Simulation summary

Task: estimate the DFT (r2SCAN) result for a pair made of a carbon-for-oxygen substitution and a gallium-for-hafnium substitution in ordered Hf0.5Zr0.5O2 (Pc) (polar orthorhombic phase, Hf and Zr in alternate (001) planes, charge +3, at a 3-fold site of O, C1 symmetry, local vibrational mode: the highest of 4) (remark: its lab check passed, but had no case like this; the structure may be metastable in r2SCAN).
Answer: ω_harm 1135 cm-1 and harmonic frequency with ¹³C substituted for ¹²C at the defect C atom 1101 cm-1

Task: estimate the PBEsol ΔSCF on r2SCAN+rVV10 geometries result for an F atom (bonded to Xe) of intact adsorbed XeF2 on fluorinated monoclinic HfO2(-111), with 18.3 F per nm² (coverage 0.76 per nm²) (remark: its lab check passed, but had no case like this; the surface is metastable, as it has a lower form; a bond of the surface opens; less sure, as electrons probably drifted into a level that the hole pulls down).
Answer: F 1s core ionization energy (relative to the vacuum level of the surface with no adsorbate, calibrated using one experimental peak) 692.19 eV

Task: estimate the DFT (r2SCAN) result for a Zn atom (with a share of the trapped electrons; neighbours O at 1.97, 2.04 and 2.13 Å; nearest metal In at 2.57 Å; 2.4 Å from the defect) at interstitial H (charge -1; as a hydroxyl; nearest metals Zn at 2.4 Å, Zn at 2.4 Å, Zn at 2.4 Å, Ga at 2.6 Å and In at 2.7 Å) in non-crystalline In–Ga–Zn oxide with [In]:[Ga]:[Zn] = 1:3:2 (remark: such values missed their lab check; a learned potential made the glass; metals trap two of the electrons, and in HSE06 such forms are almost never as stable as charge +1; includes a lasting rearrangement of the glass).
Answer: ⁶⁷Zn quadrupole coupling constant (C_Q) 15.9 MHz and EFG tensor asymmetry 0.89

Q: What does PBEsol on r2SCAN+rVV10 geometries give for a ferroelectric Pca2_1 Hf0.5Zr0.5O2(001) film sandwiched between Ta-terminated TaN(111) electrodes under short-circuit conditions (NaCl-type TaN strained onto a cation-ordered film of 8 cation planes, sharp-interface monodomain model, polarization relative to the cubic CaF₂-type structure) (remark: not checked against measurements; an electrode reconstructed)?
A: The Ez in the film (+z along the out-of-plane polarization) is 4.3 MV/cm.

Q: What does hybrid DFT (HSE06) give for a Ga vacancy near the interface of a HfO2 layer on a GaN(0001) substrate (6.1 Å deep in GaN from interface 1, the Ga-polar (0001) face of GaN in contact with HfO2, 4-fold N coordinated) (remark: one site in one model; the defect moves or rebonds away from this site; this method missed its lab check; includes rebonding)?
A: The ΔQ = (Σ mi ΔR_i²)^½ between charge states +3 and 0 is 17.1 amu^½ Å.

Task: estimate the HSE06 ΔSCF on r2SCAN+rVV10 geometries result for a surface Si atom (bonded to 4 O, and to N of the adsorbate; 3.0 Å below the adsorbate-free surface's top heavy atom) beside intact adsorbed (3-aminopropyl)triethoxysilane on amorphous SiO2 with a surface fluorine density of 4.1 nm⁻² (adsorbed at a surface density of 0.69 × 10¹⁴ per cm²) (remark: its lab check passed, but had no case like this; one small patch, and a learned potential made the glass; the surface is metastable, as it has a lower form).
Answer: Si 2p3/2 core ionization energy (relative to the vacuum level of the surface with no adsorbate, calibrated using one experimental peak) 109.35 eV and Si 2p3/2 relative binding energy (substrate line set to zero) -0.22 eV

Task: estimate the DFT (PBEsol) result for the band of the O-H stretch of OH bonded to two Al (the higher in wavenumber of 2 such; 3 modes per cell) at the reacting site before the step O-H* + Si(nPr)Cl3 → O-Si(nPr)Cl2* + HCl on α-Al2O3(0001) (hydroxylated, bridging OH: 15.3 nm⁻²) (1.4 nm² per periodic cell) (remark: not checked against measurements).
Answer: absolute IR intensity A per cell (E-field perpendicular to the surface) 34 km/mol

Q: What does PBEsol on rescaled r2SCAN geometries give for a free-standing 1.91 nm thick (110) film of ZrSi2 (zirconium disilicide) (Cmcm) (32 atomic layers, symmetric Si termination, as-cut d12 = 0.37 Å to the subsurface Si layer, T = 300 K, I ∥ [001]) (remark: not checked against measurements)?
A: The conductance per unit width in the ballistic limit is 5.61 G₀/nm, the conductance per unit cross-section in the ballistic limit is 0.230 ×10¹⁵ S/m², the area-normalized ballistic conductance relative to bulk is 0.608 and the conductivity ratio σ/σ_bulk assuming equal, constant relaxation times is 0.324.

Task: estimate the DFT (PBEsol) result for polar orthorhombic (Pca21) Hf0.5Zr0.5O2 with Sr on 3.12% of the cation sites and Ta on 6.25% of the cation sites (stress-free, one quasi-random Zr15Hf14Ta2SrO64 cell, uniform polarization reversal through the tetragonal structure) (remark: the same calculation in r2SCAN+rVV10 missed its lab check; real films switch at far lower fields).
Answer: ideal coercive field from the steepest point of the switching energy profile, forward 13.1 MV/cm and intrinsic coercive field for backward switching, from the steepest slope of the energy path 12.9 MV/cm

Task: estimate the G0W0@ωB97X-D3(BJ)//ωB97X-D3(BJ) result for gaseous Zr(NEtMe) (name: (ethylmethylamido)zirconium) (remark: not checked against measurements; a ground state's spin is unsure).
Answer: binding energy of occupied level 1, counted from the highest, with levels of like energy grouped 5.7 eV, binding energy of occupied level 2, counted from the highest, with levels of like energy grouped 6.2 eV, binding energy of occupied level 3, counted from the highest, with levels of like energy grouped 6.6 eV, binding energy of occupied level 4, counted from the highest, with levels of like energy grouped 9.0 eV, binding energy of occupied level 5, counted from the highest, with levels of like energy grouped 11.4 eV and binding energy of occupied level 6, counted from the highest, with levels of like energy grouped 12.8 eV

Task: estimate the DFT (r2SCAN) result for an O atom (bonded to 2 Ga and 1 Zn; 3.25 Å from the defect) at interstitial H (charge -1; as a hydroxyl; nearest metals Zn at 2.5 Å, Ga at 2.5 Å, Zn at 2.6 Å, Ga at 2.7 Å and Zn at 2.8 Å) in amorphous ternary oxide containing gallium and zinc in a mole ratio of 1 to 2 (remark: such values missed their lab check; a learned potential made the glass; it may ionize in a larger cell; metals trap two of the electrons, and in HSE06 such forms are almost never as stable as charge +1).
Answer: ¹⁷O QCC (C_Q) 4.22 MHz and EFG tensor asymmetry 0.52

Task: estimate the DFT (PBEsol) result for the band of the Si-N stretch of NH2 bonded to Si (mixed with the motion of the slab's own bonds; one mode per cell) at the reacting site after the step N-HfCl3* + N2H4 → N-HfCl2(NHNH2)* + HCl (earlier: HfCl4 binds at N-H and loses Cl as HCl) on β-Si3N4(0001) with 6.0 NH2/nm² and 6.0 NH/nm² (1.5 nm² per periodic cell) (remark: not checked against measurements; the product may have lower forms).
Answer: absolute IR intensity A per cell (E-field perpendicular to the surface) 24 km/mol

Q: What does HSE06 on r2SCAN geometries give for an In atom (bonded to 5 O at 2.05 to 2.17 Å) in amorphous ternary oxide containing indium and gallium in a mole ratio of 1 to 1 (defect-free, melt-quenched sample 5) (remark: such values missed their lab check, which had only other elements; a learned potential made the glass; the sign means little, as η is near 1)?
A: The nuclear quadrupole interaction constant C_Q(¹¹⁵In) is 101 MHz.

Q: What does PBEsol on r2SCAN geometries give for an extra Ca atom in amorphous La2O3 (charge +2, Fermi level at mid-gap, mean over cells' lowest sites) (remark: not checked against measurements; a learned potential made the glass; the glass settled further in some cells)?
A: The solution energy referenced to bulk Ca is -3.57 eV and the solution energy relative to an isolated Ca atom is -5.68 eV.

Task: estimate the harmonic transition-state theory on r2SCAN+rVV10//rev-vdW-DF2 result for the decomposition of SiH2I2* to SiHI2* + H* over silicon-terminated tetragonal WSi2(112) with preadsorbed iodine (5.6 atoms/nm²) (slab cell with a surface area of 1.24 nm²) (remark: the same calculation in rev-vdW-DF2 missed its lab check on clean surfaces' barriers; the surface itself rearranges; the layer rearranges into a higher form than its reference, and a lower one may exist; the layer has a lower arrangement that the search missed; the barrier may be too high, as the path starts above the reactants' lowest state; may include a further rebuilding of the surface; a lower path, on which other bonds change too, may exist).
Answer: log10 of the backward rate constant in site⁻¹ s⁻¹ at 300 °C and unit coverages -7.1

Task: estimate the DFT (r2SCAN) result for an In atom (bonded to 6 O; 2.36 Å from the defect) at an O vacancy (charge +2; the missing O was bonded to 1 In and 2 Ga; nearest metals Ga at 2.1 Å, Ga at 2.3 Å, In at 2.4 Å, Ga at 3.1 Å and Ga at 3.2 Å) in amorphous ternary oxide containing indium and gallium in a mole ratio of 1 to 5 (remark: such values missed their lab check, which had only other elements; a learned potential made the glass; includes a lasting rearrangement of the glass).
Answer: nuclear quadrupole interaction constant C_Q(¹¹⁵In) 288 MHz and EFG tensor asymmetry 0.50